Computed values

| formula | space group | case | functional | remark | result |
|---|---|---|---|---|---|
| germanium (Ge) | Fd3̄m | 30° Shockley partial dislocation with an Fe interstitial, Burgers vector 1/6⟨112⟩, line along ⟨110⟩, glide plane (111), core structure: glide set, with its core atoms paired along the line, one defect per 16.1 Å of line | r²SCAN | - | distance between iron and its closest atom in the bulk, charge +1 2.51 Å; Löwdin charge of Fe in the bulk, charge state +1 0.82 e; Hirshfeld magnetic moment of Fe in the bulk in charge state +1 2.67 μB |
| a-InGaZnO (In:Ga:Zn = 3:2:1) | - | O atom (bonded to 2 In and 2 Zn at 1.98 to 2.21 Å), undefected host, quenched structure no. 6 | LAK on r2SCAN geometries | such values missed their lab check; a learned potential made the glass | oxygen-17 quadrupolar coupling C_Q -1.71 MHz |
| ferroelectric orthorhombic hafnia | - | Ti at the Hf position, charge -2, spin 1, about C1 symmetry, nucleus: Hf with 7 O at 2.06 to 2.23 Å, 3.38 Å from the atom with the most spin | HSE06 | the electron may be partly the host's own | Voronoi spin population of the atom 0.009 electrons; d-orbital spin population in the atom's PAW sphere 0.008 electrons |
| ZnInGaO4 | R3m | vacancy on Ga's site, ordered model, charge -3, no free-carrier scattering, 1e20 defects/cm³ | r2SCAN + T-matrix and Boltzmann transport | this method missed its lab check on dopants that give free carriers; the defect's scattering is probably a little low; the real, disordered material conducts heat much less well; a lower structure may have been missed; this charge state may not be the stable one | mode-averaged phonon-defect scattering rate at ν = 0.5 THz 0.14 ns⁻¹; mode-averaged phonon-defect scattering rate at ν = 1 THz 2.3 ns⁻¹; mode-averaged phonon-defect scattering rate at ν = 1.5 THz 15 ns⁻¹ |
| vanadium aluminum carbide (V₂AlC) | P6₃/mmc | O bound to the Al vacancy, O coordinated by 2 Al and 2 V | r2SCAN+rVV10 on rescaled r2SCAN geometries | not checked against measurements | interstitial O–vacancy binding energy without zero-point correction (positive = attractive) 0.40 eV; zero-point-corrected vacancy binding energy E_bind of interstitial O (ZPE from r2SCAN, positive when binding is favorable) 0.41 eV |
| 4-atom Ir cluster on the bare m-ZrO₂(1̄11) surface | - | putative global minimum, unreacted with the surface | rev-vdW-DF2 | the same calculation in r2SCAN+rVV10 missed its lab check; rests on an intact structure that is metastable against reacting with the surface | average adatom–adatom binding energy per atom of the cluster, isolated-adatom reference (positive = attractive) 1.88 eV; energy to remove one atom from the cluster as an isolated adatom 2.54 eV; energy to split into supported clusters of 2 and 2 atoms 3.05 eV |
| ruthenium metal (Ru) | P6₃/mmc | (0001) cleavage with Rh replacing Ru atoms at the fracture plane, Rh at the cleaved surface after relaxation, Rh areal density 3.95 nm⁻², i.e. 1 per 4 in-plane primitive cells, uncharged cell, interlayer spacing 2.13 Å at the cut | r²SCAN | - | work function (of the face with Rh) 5.00 eV |
| In₂O₃(111) (bixbyite, fluorinated, bridging F at 3.4 nm⁻²) | - | C atom (in C5HF6O2; bonded to H and 2 C) of reacted hexafluoroacetylacetone (enol) (split into C5HF6O2 (on In) and H (on O)), coverage 0.56 × 10¹⁴ cm⁻² | r2SCAN+rVV10 | other products may be lower | C-H bond distance 1.08 Å; shortest C–C bond 1.39 Å; longest C-C bond distance 1.40 Å; vertical distance above the highest heavy atom of the adsorbate-free surface 1.9 Å |
| aqueous In-P scission with HF as the etching species (In(OH)₂(H₂O)-PH₂ cluster for InP) | - | with 4 extra explicit water molecules and 1 M etchant, route where the new group first attaches to the metal | LC-ωPBE-D3(BJ)/SMD//B3LYP-D4 | this method missed its lab check; the metal has fewer neighbors than in many solids, so may react far more easily than its film; the metal may hold too few waters; ωB97M-V's barriers on metals are below measured ones | overall free-energy barrier ΔG‡ (25 °C, largest climb from the reactants or any earlier minimum, even an off-pathway one) 65.6 kJ/mol; per-bond log10 TST rate (rate in s⁻¹) for 1 M etchant at T = 25 °C 1.3 |
| elementary step SiClI₃* → SiClI₂* + I* at the Co/Si-terminated (110) surface of CoSi₂ | - | - | RPBE//rev-vdW-DF2 | - | transition-state energy referenced to the vapor-phase reactant 0.32 eV |
| cyclo[CH2CH2CH2CH2CHCH] adsorbed on Ir(100) | - | - | detailed balance with unit sticking on r2SCAN+rVV10//rev-vdW-DF2 | the same calculation in rev-vdW-DF2 missed its lab check on binding energies | lg(k_des/s⁻¹) at T = 200 °C -5.0; lg(k_des/s⁻¹) at T = 300 °C -1.0; lg(k_des/s⁻¹) at T = 400 °C 1.7 |
| 4H-silicon carbide | - | complex of H at an interstitial site and Ga at the Si position, k configuration on the Si sublattice, M(q = -1) = 1 μ_B, M(q = -2) = 0 μ_B | HSE06 + one-dimensional multiphonon theory | one charge is never the lowest (negative U); the pair isn't bound at some charges; such values missed their lab check badly, and real capture can be far faster | direct non-radiative multiphonon capture cross-section for electrons at 300 K, defect initially in charge state -1 5.2e-18 cm²; direct non-radiative multiphonon capture cross-section for electrons at 150 K, defect initially in charge state -1 1.1e-18 cm²; direct non-radiative multiphonon capture cross-section for electrons at 450 K, defect initially in charge state -1 1.3e-17 cm²; electron trapping coefficient at 300 K via direct multiphonon emission, trap charge state -1 prior to capture 1e-10 cm³/s; Ea of the electron capture cross section around 300 K, defect initially in charge state -1 0.06 eV |
| Li-doped Σ5 (210)[001] symmetric tilt grain boundary of bcc Mo | - | Mo substitutional site, 2.4 Å off the boundary plane, 1 solute/0.89 nm² | r²SCAN | this method missed its lab check | E_seg vs. substitutional solute in bulk Mo (E_seg < 0: segregation favored) -0.36 eV |
| near-interfacial B_Si defect with H incorporated in SiO₂-on-Si(001) | - | 7.8 Å from interface 1 on the Si side | HSE06 | one site in one model; not checked against measurements | Eb(H) at constant q = -1 (vs. free H atom, Eb > 0 means bound) 0.98 eV; binding energy referenced to a single H atom in vacuum (p-type limit with EF at the Si VBM, positive for exothermic binding) 2.32 eV; binding energy relative to an isolated H atom with the Fermi level at Si midgap (positive = bound) 1.76 eV; energy required to remove H as a free atom with EF at the bottom of the Si conduction band 1.19 eV |
| Ca/Ti co-substituted Al₀.₆₇Sc₀.₃₃N in the layered hexagonal phase, kept flat, with cation-site fractions of 2.08% and 2.08%, respectively | - | fully relaxed Al₃₀Sc₁₆TiCaN₄₈ supercell, one special quasi-random structure | PBEsol | the same calculation in HSE06 missed its lab check | computed E_gap (counting any defect levels) 1.42 eV |
| cubic diamond (carbon) | - | substitutional vanadium atom, charge -1, spin 1, about Td symmetry, nucleus: V with 12 C at 1.82 to 2.57 Å, part of the defect and with the most spin | PBEsol on HSE06 geometries | not checked against measurements | ⁵¹V quadrupolar coupling constant 0.00 MHz |
| short-circuited W(110)/Pca2_1-Hf₀.₅Zr₀.₅O₂(001)/W(110) heterostructure | - | 8 cation planes thick, ordered alloy, bcc W strained to fit the film, abrupt single-domain model, polarization counted from cubic fluorite, with Pt in place of the metal of the electrode's first plane at its top interface, polarized away from the top interface, at the interface that the polarization points toward | r2SCAN+rVV10 | not checked against measurements; an electrode reconstructed | number of contacts from film Hf to electrode W, normalized by interface area 13.9 per nm²; shortest Hf(film)–W(electrode) distance 2.87 Å; mean contact distance d(Hf_film–W_electrode) 3.26 Å |
| GeO₂/Ge(001) stack | - | Ge dangling bond (backed by three Ge) (charge -1; 0.6 Å into the Ge from the interface; nearest its centre are Ge at 0.0 Å, Ge at 2.5 Å and Ge at 2.5 Å) in a stack | PBEsol on HSE06 geometries | atoms' shifts narrowly missed their lab check; one small model of the interface | defect-induced initial-state Ge 2p core-level shift for one atom 0.0 Å from the defect center -0.68 eV; defect-induced initial-state Ge 2p binding-energy shift for one atom 2.5 Å from the defect center (lower-valued of 2 site types at that distance) -0.45 eV; initial-state contribution to the defect-induced Ge 2p binding-energy shift ΔEB, averaged over 2 atoms 2.5 Å from the defect center (algebraically higher of 2 distinct shifts at that distance) -0.39 eV; defect-induced initial-state O 1s binding-energy shift for one atom 3.2 Å from the defect center (lower-valued of 2 site types at that distance) -0.36 eV; defect-induced initial-state O 1s binding-energy shift for one atom 3.2 Å from the defect center (higher-valued of 2 site types at that distance) -0.21 eV; defect-induced initial-state O 1s core-level shift for one atom 3.5 Å from the defect center -0.23 eV |
| a-SiO₂ with 2.1 OSiMe3/nm² and 2.1 OH/nm² | - | surface C atom (bonded to 3 H, and to C of the adsorbate; 0.1 Å above the adsorbate-free surface's top heavy atom) beside reacted CF3COOH (turned into C3H4F3O2 (with CH3 from the slab, on Si)), coverage 0.69 × 10¹⁴ cm⁻² | PBEsol ΔSCF on r2SCAN+rVV10 geometries | its lab check passed, but had no case like this; one small patch, and a learned potential made the glass; the surface is metastable, as it has a lower form; other products may be lower | C 1s core ionization energy (relative to the vacuum level of the surface with no adsorbate, calibrated using one experimental peak) 289.87 eV |
| In₃AlAs₄ | P4̄3m | Ag at the Al position, atomically ordered alloy | DD-RSH-CAM | spin-orbit coupling matters here, and is left out; less sure for a partly filled d or f shell | ε(-/2-) − Ev 0.52 eV; Ec − ε(-/2-) 0.63 eV |
| HfZrO4 | Pc | Al on Zr's site next to Ti on Hf's site, polar orthorhombic phase, Hf and Zr in alternate (001) planes, charge 0, spin 1/2, about C1 symmetry, nucleus: Zr with 7 O at 2.03 to 2.46 Å, 2.46 Å from the atom with the most spin | DD-PBE0 on HSE06 geometries | a lower, rearranged state exists; the isotropic part lacks core polarization | Zr-91 spin-dipolar hyperfine constant A_dip (A∥ = A_iso + 2A_dip) -0.20 MHz |
| gas-phase abstraction Sc(Me-amd)Cp2 + OH → Sc(CH3NC(CH3)NCH2)Cp2 + H2O | - | Me-amd: N,N'-dimethylacetamidinate | ωB97M-V//ωB97X-D3(BJ) | this method missed its lab check on transition metals' reaction enthalpies | ΔH of reaction at 298 K -132.8 kJ/mol; reaction Gibbs energy ΔrG at 100 °C and 1 bar -132.3 kJ/mol; reaction Gibbs energy ΔrG at 200 °C and 1 bar -132.8 kJ/mol; reaction Gibbs energy ΔrG at 300 °C and 1 bar -133.4 kJ/mol; reaction Gibbs energy ΔrG at 400 °C and 1 bar -134.2 kJ/mol |
| gaseous SiI(OMe)3 | - | name: iodotrimethoxysilane | binary-encounter-Bethe (BEB) theory on G0W0 levels//ωB97X-D3(BJ) | this method missed its lab check | peak value of the total electron ionisation cross-section Q_ion 21.9 Å² |
| (0001)-oriented wurtzite Al₀.₆₇Sc₀.₃₃N between shorted (111)-oriented platinum electrodes | - | 8 cation planes thick, ordered alloy with zigzag chains of the rarer cation, fcc Pt strained to fit the film, single domain, with 1/3 F added for each outermost cation at its top interface, polarized toward the top interface | TASK on r2SCAN+rVV10 geometries | not checked against measurements | out-of-plane E-field in the film (negative if depolarizing) -5.2 MV/cm |